DFT results

Q: What does DFT (r2SCAN) give for LuZrF<sub>7</sub> (No. 113)?
A: The calculated density is 4.89 g/cm³, the E<sub>hull</sub> (compound itself excluded from the hull) is 53 meV/atom and the cohesive energy (E<sub>coh</sub>) is 5.94 eV atom⁻¹.

Q: What does r2SCAN+rVV10 give for Ag<sub>3</sub>Te<sub>2</sub>S (No. 63)?
A: The calculated density is 6.39 g/cm³, the E<sub>hull</sub> (compound itself excluded from the hull) is 53 meV/atom, the cohesive energy (E<sub>coh</sub>) is 2.96 eV atom⁻¹ and the DOS at E<sub>F</sub> is 0.29 per eV per atom.

Q: What does DFT (r2SCAN) give for Gd2ThC2I (P-3m1)?
A: The calculated density is 8.67 g/cm³, the E<sub>hull</sub> (compound itself excluded from the hull) is -11 meV/atom, the cohesive energy (E<sub>coh</sub>) is 5.83 eV atom⁻¹ and the DOS at E<sub>F</sub> is 0.24 per eV per atom.

Task: estimate the DFT (r2SCAN) result for MgZrN2 (I41/amd).
Answer: calculated density 5.21 g/cm³, E<sub>hull</sub> (compound itself excluded from the hull) -112 meV/atom and cohesive energy (E<sub>coh</sub>) 5.85 eV atom⁻¹

Q: What does r2SCAN+rVV10 give for PdP<sub>2</sub>O<sub>6</sub> (No. 53)?
A: The calculated density is 3.74 g/cm³, the E<sub>hull</sub> (compound itself excluded from the hull) is -34 meV/atom and the cohesive energy (E<sub>coh</sub>) is 5.07 eV atom⁻¹.

Q: What does r2SCAN+rVV10 give for K<sub>3</sub>Ag<sub>3</sub>As<sub>2</sub> (No. 166)?
A: The calculated density is 4.56 g/cm³, the E<sub>hull</sub> (compound itself excluded from the hull) is -31 meV/atom and the cohesive energy (E<sub>coh</sub>) is 2.72 eV atom⁻¹.

Task: estimate the r2SCAN+rVV10 result for InTe<sub>2</sub> (No. 12).
Answer: calculated density 5.83 g/cm³, cohesive energy (E<sub>coh</sub>) 2.82 eV atom⁻¹ and DOS at E<sub>F</sub> 0.058 per eV per atom

Task: estimate the r2SCAN+rVV10 result for half-Heusler HfPdSn.
Answer: calculated density 10.71 g/cm³, E<sub>hull</sub> (compound itself excluded from the hull) -148 meV/atom and cohesive energy (E<sub>coh</sub>) 5.65 eV atom⁻¹

Q: What does r2SCAN+rVV10 give for Cs3Tl2Br9 (P-3m1)?
A: The calculated density is 5.15 g/cm³, the E<sub>hull</sub> (compound itself excluded from the hull) is 7 meV/atom and the cohesive energy (E<sub>coh</sub>) is 2.74 eV atom⁻¹.

Task: estimate the DFT (r2SCAN) result for CaHBr (calcium hydride bromide) (No. 129).
Answer: calculated density 3.33 g/cm³ and E<sub>hull</sub> (compound itself excluded from the hull) -39 meV/atom
When it is measured, the density is 3.41 g/cm³ (PbFCl type).

Q: What does r2SCAN+rVV10 give for AlB2-type ThNi<sub>2</sub>?
A: The calculated density is 10.81 g/cm³, the cohesive energy (E<sub>coh</sub>) is 5.74 eV atom⁻¹ and the DOS at E<sub>F</sub> is 1.081 per eV per atom.

Task: estimate the DFT (r2SCAN) result for Tl<sub>2</sub>CaO<sub>4</sub> (No. 63).
Answer: calculated density 8.78 g/cm³, E<sub>hull</sub> (compound itself excluded from the hull) -1 meV/atom and cohesive energy (E<sub>coh</sub>) 4.01 eV atom⁻¹

Task: estimate the DFT (r2SCAN) result for LiGdCu<sub>2</sub>As<sub>2</sub> (No. 164).
Answer: calculated density 7.37 g/cm³, E<sub>hull</sub> (compound itself excluded from the hull) -12 meV/atom, cohesive energy (E<sub>coh</sub>) 4.00 eV atom⁻¹ and DOS at E<sub>F</sub> 0.04 per eV per atom

Q: What does DFT (r2SCAN) give for NbPt<sub>5</sub>Si (No. 123)?
A: The calculated density is 16.72 g/cm³, the E<sub>hull</sub> (compound itself excluded from the hull) is 24 meV/atom, the cohesive energy (E<sub>coh</sub>) is 6.36 eV atom⁻¹ and the DOS at E<sub>F</sub> is 0.69 per eV per atom.

Q: What does r2SCAN+rVV10 give for Ba<sub>2</sub>Ge<sub>2</sub>H (No. 59)?
A: The calculated density is 5.08 g/cm³, the E<sub>hull</sub> (compound itself excluded from the hull) is 55 meV/atom, the cohesive energy (E<sub>coh</sub>) is 3.62 eV atom⁻¹ and the DOS at E<sub>F</sub> is 0.41 per eV per atom.

Task: estimate the r2SCAN+rVV10 result for Au<sub>2</sub>IBr (No. 67).
Answer: calculated density 8.43 g/cm³ and cohesive energy (E<sub>coh</sub>) 2.71 eV atom⁻¹

Q: What does DFT (r2SCAN) give for CaRh2P2 (I4/mmm)?
A: The calculated density is 6.57 g/cm³, the E<sub>hull</sub> (compound itself excluded from the hull) is 32 meV/atom, the cohesive energy (E<sub>coh</sub>) is 5.01 eV atom⁻¹ and the DOS at E<sub>F</sub> is 0.63 per eV per atom.

Q: What does r2SCAN+rVV10 give for K<sub>3</sub>BO<sub>3</sub> (No. 14)?
A: The calculated density is 2.63 g/cm³, the E<sub>hull</sub> (compound itself excluded from the hull) is -88 meV/atom and the cohesive energy (E<sub>coh</sub>) is 4.66 eV atom⁻¹.

Task: estimate the DFT (r2SCAN) result for Ti<sub>3</sub>Nb<sub>2</sub>Ge<sub>3</sub> (No. 11).
Answer: calculated density 7.04 g/cm³, E<sub>hull</sub> (compound itself excluded from the hull) 24 meV/atom, cohesive energy (E<sub>coh</sub>) 5.47 eV atom⁻¹ and DOS at E<sub>F</sub> 0.66 per eV per atom

Task: estimate the r2SCAN+rVV10 result for KLiS (P4/nmm).
Answer: calculated density 2.04 g/cm³, E<sub>hull</sub> (compound itself excluded from the hull) -51 meV/atom and cohesive energy (E<sub>coh</sub>) 3.32 eV atom⁻¹

Q: What does r2SCAN+rVV10 give for α-cristobalite silicon dioxide?
A: The calculated density is 2.47 g/cm³, the E<sub>hull</sub> (compound itself excluded from the hull) is 16 meV/atom and the cohesive energy (E<sub>coh</sub>) is 6.54 eV atom⁻¹.
In the lab, SiO2 (P41212) shows a density of 2.26 g/cm³ (cristobalite, X-ray density, phase in fly ash sintered at 1200 C, X-ray diffraction) and a cohesive energy of 1855.3 kJ/mol (α-cristobalite, 298 K, enthalpy of atomisation from thermochemical data).

Q: What does DFT (r2SCAN) give for ScRu<sub>3</sub>Pd<sub>3</sub>P<sub>4</sub> (No. 174)?
A: The calculated density is 8.34 g/cm³, the cohesive energy (E<sub>coh</sub>) is 5.15 eV atom⁻¹ and the DOS at E<sub>F</sub> is 0.289 per eV per atom.

Q: What does r2SCAN+rVV10 give for Y2O2(SeO3) (Pnma)?
A: The calculated density is 4.76 g/cm³, the E<sub>hull</sub> (compound itself excluded from the hull) is 15 meV/atom and the cohesive energy (E<sub>coh</sub>) is 6.04 eV atom⁻¹.

Task: estimate the r2SCAN+rVV10 result for beta-GaS (P63/mmc).
Answer: calculated density 3.91 g/cm³, E<sub>hull</sub> (compound itself excluded from the hull) -92 meV/atom and cohesive energy (E<sub>coh</sub>) 3.83 eV atom⁻¹
Experimentally, it has a density of 3.75 g/cm³ (hexagonal).